Simulation summary

Task: estimate the PET-OMAD-S+D3(BJ) (machine-learned potential) result for monoclinic Ge1 I2 Y2 [C2/m].
Answer: arithmetic mean of the Voigt and Reuss shear moduli 18.79 GPa, aggregate Young's modulus Y (VRH) 47.26 GPa and Poisson's ratio from the Hill-averaged bulk and shear moduli 0.258

Q: What does PBE give for the rhombohedral ordered InP₀.₅Sb₀.₅(112̄0) surface [R3m] (6.7 Å thick film)?
A: The electron affinity is 4.41 eV.

Q: What does LDA give for cubic C1 Ge1 Sn14 [F4̄3m]?
A: The mean density of states in a window of roughly ±0.4 eV centred on E_F is 0.243 states/eV per atom, the arithmetic mean of the Voigt and Reuss shear moduli is 20.38 GPa, the aggregate Young's modulus Y (VRH) is 53.87 GPa and the mixing energy relative to Sn₇Ge and Sn₇C in the P4̄3m structure is 12.50 meV/atom.

Task: estimate the PBEsol result for a neutral Li-site vacancy (V_{Li}) (next to 4 Fe and 5 P) in orthorhombic Fe3 Li4 Mo1 P4 [Amm2] (relative to the pure elements, supercell of 24 atoms) (remark: doubtful: it includes the strain energy of another functional's geometry).
Answer: defect formation enthalpy ΔH_f 1.80 eV

Q: What does PBEsol give for the orthorhombic C1 Hf3 N1 Zr1(010) surface [Amm2] (15.1 Å thick film)?
A: The mean density of states in a window of roughly ±0.2 eV centred on E_F is 0.620 states/eV per atom.

Task: estimate the PBE result for AgCuZn2 [P4/mmm].
Answer: a-axis lattice constant 3.015 Å, unit-cell edge length c 6.427 Å, density 8.588 g/cm³, average nearest-neighbor distance ⟨d_NN⟩ 2.621 Å and shortest interatomic distance 2.569 Å

Task: estimate the PBE result for the tetragonal ordered PbS₀.₂₅Se₀.₇₅(110) surface [P4/mmm] (12.1 Å thick film) (remark: doubtful: the k-points may have missed a band edge, or a crossing of bands).
Answer: electron affinity 3.27 eV

Task: estimate the PBE+D3 result for the tetragonal Cu1 O1(101) surface [P4₂/mmc] (7.7 Å thick film).
Answer: electron work function 5.39 eV
Experimentally, Cu1 O1 (C2/c) has a work function of 5.34 eV (photoemission).